Computed values

When Hf3ZrC2N2 (I4/mmm) (-0.75% biaxial strain in the (001) plane) is calculated with DFT-r2SCAN, the out-of-plane strain ε_⊥ for the (001) orientation is 0.309 %.

When FePt3 (P4/mmm) (+0.75% isotropic strain within the (001) plane) is calculated with DFT-PBEsol, the out-of-plane strain ε_⊥ for the (001) orientation is -0.910 %.

When Mo5B2Si (T2) (-1.2% isotropic strain within the (001) plane) is calculated with DFT-r2SCAN, the out-of-plane strain ε_⊥ for the (001) orientation is 1.144 %.

We ran DFT-r2SCAN on kesterite Cu2ZnSnS4 (-0.8% isotropic strain within the (001) plane) and found that its out-of-plane strain ε_⊥ for the (001) orientation is 0.981 %.

We ran DFT (LDA) on rutile GeO2 (P4_2/mnm) (+1.6% isotropic strain within the (001) plane) and found that its out-of-plane strain ε_⊥ for the (001) orientation is -0.941 %.

When zinc blende ZnSe (F-43m) (-1% isotropic strain within the (001) plane) is calculated with DFT-PBE (remark: doubtful), the out-of-plane strain ε_⊥ for the (001) orientation is 1.130 %.

When Zn3SiO5 (P4/nmm) (-1% isotropic strain within the (001) plane) is calculated with DFT-PBE, the out-of-plane strain ε_⊥ for the (001) orientation is 0.996 %.

When orthorhombic ZnGeN2 (Pna21) (-1.5% biaxial strain in the (001) plane) is calculated with DFT-PBEsol (remark: doubtful), the out-of-plane strain ε_⊥ for the (001) orientation is 0.780 %.

When CuInGeSe4 (I-4) (-1% isotropic strain within the (001) plane) is calculated with DFT-r2SCAN, the out-of-plane strain ε_⊥ for the (001) orientation is 1.099 %.

We ran DFT-PBE on Cu2HgSiSe4 (I-4) (-0.8% isotropic strain within the (001) plane) (remark: doubtful) and found that its out-of-plane strain ε_⊥ for the (001) orientation is 1.077 %.

We ran DFT-PBEsol on Sc3InN4 (I4/mmm) (+1% isotropic strain within the (001) plane) and found that its out-of-plane strain ε_⊥ for the (001) orientation is -0.661 %.

We ran DFT-r2SCAN on tetragonal TiRh (+3.6% isotropic strain within the (001) plane) and found that its out-of-plane strain ε_⊥ for the (001) orientation is -5.743 %.